Computed values

[r2SCAN] YOsB4 (space group Pbam): nearest neighbours (B–B) = 1.71 Å, nearest neighbours (Os–B) = 2.25 Å, nearest neighbours (Y–B) = 2.65 Å
[r2SCAN] Ga2InMg (space group Cmcm): nearest neighbours (Ga–Ga) = 2.63 Å, nearest neighbours (Mg–Ga) = 2.82 Å, nearest neighbours (In–Ga) = 2.95 Å
[r2SCAN] AsNi2Sc5 (space group I4/mcm): nearest neighbours (Ni–Ni) = 2.54 Å, nearest neighbours (Sc–Ni) = 2.66 Å, nearest neighbours (Sc–As) = 2.90 Å
[r2SCAN+rVV10] NaNpI4 (space group C2/m): nearest neighbours (Np–I) = 3.07 Å, nearest neighbours (Na–I) = 3.16 Å
[r2SCAN] Ni6RhZn (space group Fmmm): nearest neighbours (Ni–Ni) = 2.40 Å, nearest neighbours (Rh–Zn) = 2.52 Å
[r2SCAN+rVV10] AuI8Np2 (space group P-1): nearest neighbours (Au–I) = 2.58 Å, nearest neighbours (Np–I) = 2.91 Å
[r2SCAN+rVV10] Ba2PdAsH (space group P21/m): nearest neighbours (Pd–H) = 1.72 Å, nearest neighbours (Ba–H) = 2.69 Å, nearest neighbours (Pd–As) = 2.70 Å
[r2SCAN+rVV10] Cl20Cs3MnZr7 (space group R-3c): nearest neighbours (Zr–Cl) = 2.37 Å, nearest neighbours (Mn–Zr) = 2.41 Å, nearest neighbours (Cs–Cl) = 3.55 Å
[r2SCAN] Ba5Ga2Si2 (space group Ima2): nearest neighbours (Ga–Si) = 2.51 Å, nearest neighbours (Ba–Si) = 3.20 Å
[r2SCAN] PdSr3Zn (space group P21/m): nearest neighbours (Pd–Zn) = 2.56 Å, nearest neighbours (Sr–Pd) = 3.10 Å
[r2SCAN+rVV10] GaNSnSr2 (space group P21/m): nearest neighbours (Ga–N) = 1.87 Å, nearest neighbours (Sr–N) = 2.49 Å, nearest neighbours (Ga–Sn) = 2.61 Å
[r2SCAN+rVV10] Bi2MnS4 (space group Fd-3m): nearest neighbours (Mn–S) = 2.42 Å, nearest neighbours (Bi–S) = 2.81 Å
[r2SCAN+rVV10] Bi2InSn (space group P4/mmm): nearest neighbours (In–Bi) = 3.34 Å, nearest neighbours (Sn–Bi) = 3.34 Å
[r2SCAN] La2Co3ZnGe4 (space group P-4m2): nearest neighbours (Co–Ge) = 2.38 Å, nearest neighbours (Zn–Ge) = 2.57 Å, nearest neighbours (La–Ge) = 3.18 Å
[r2SCAN] Ir4Si4Sr3 (space group I-43m): nearest neighbours (Ir–Si) = 2.34 Å, nearest neighbours (Sr–Si) = 3.09 Å
[r2SCAN] Ir6MoTi (space group P-6m2): nearest neighbours (Ir–Ir) = 2.70 Å, nearest neighbours (Mo–Ir) = 2.71 Å, nearest neighbours (Ti–Ir) = 2.72 Å